{"compound": "trigonal SnGe2SSe2 (11-20)", "space_group": "#156", "system": "4.0 Å film", "method": "DFT (PBEsol)", "mean NN distance [Å]": 2.527, "extent of the slab's atomic coordinates along the surface normal [Å]": 2.220, "minimum interatomic distance [Å]": 2.424}
{"compound": "hexagonal Ba2Ag2PBi (11-20)", "space_group": "#187", "system": "9.4 Å film", "method": "PET-MAD-S 1.6 (machine-learned potential)", "γ_surf [J/m2]": 0.65}
{"compound": "CdO", "space_group": "Fm-3m", "system": "(001) surface, 11.8 Å film", "method": "MACE-MPA-0 (machine-learned potential)", "γ_surf [J/m2]": 0.52, "experiment": "CdO (Fm-3m): mean surface energy 0.5 J/m² (rough surface enthalpy from heat of dissolution of powder, heat of solution calorimetry)"}
{"compound": "trigonal TiSSe", "space_group": "#156", "system": "ultrathin sheet, 1 layer", "method": "DFT (LDA)", "electronic density of states near the Fermi level (within about 0.2 eV) [states/eV per atom]": 0.275}
{"compound": "orthorhombic PdCu7", "space_group": "#47", "method": "WC", "electronic density of states near the Fermi level (within about 0.4 eV) [states/eV per atom]": 0.299}
{"compound": "delta-tungsten mononitride (11-20)", "space_group": "#187", "system": "8.5 Å film", "method": "DFT (PBEsol)", "vacuum work function [eV]": 4.55, "experiment": "WN (phase not stated): work function 5 eV (capacitor top electrode material)"}
{"compound": "vacancy-ordered double perovskite cesium hexachlorotungstate(IV)", "system": "(1 1 1)-oriented surface, 6.1 Å film", "method": "DFT (r2SCAN)", "remark": "doubtful: the average over energy may be far from the value at the Fermi level itself, and can even change the other way", "electronic density of states near the Fermi level (within about 0.2 eV) [states/eV per atom]": 1.566}
{"compound": "orthorhombic Mo3GeSi5", "space_group": "#42", "system": "Sb_Si center (next to 3 Ge, 5 Mo and 2 Si), 1 in 15", "method": "DFT (r2SCAN)", "electronic density of states near the Fermi level (within about 0.4 eV) [states/eV per atom]": 0.157}
{"compound": "orthorhombic ordered Ga0.8Al0.2As", "space_group": "#44", "method": "MACE-MPA-0 (machine-learned potential)", "volume per atom [Å^3/atom]": 23.6}
{"compound": "monoclinic ordered Sc0.75Al0.25N", "space_group": "#12", "system": "V_Al (q = 0) center, 32-atom cell, from the pure elements", "method": "DFT (r2SCAN)", "E_form [eV]": 8.17}
{"compound": "Sn3PbO4", "system": "V_Sn (q = 0) center (site 1 of 2) in a sheet, 32-atom cell", "method": "r2SCAN+rVV10", "net spin magnetization integrated over the cell [Bohr magnetons]": 2, "maximum site-projected spin moment [Bohr magnetons]": 0.107}
{"compound": "triclinic Ge2BiSbTe5", "space_group": "#1", "method": "DFT (LDA)", "theoretical energy gap between occupied and unoccupied states [eV]": 0.076}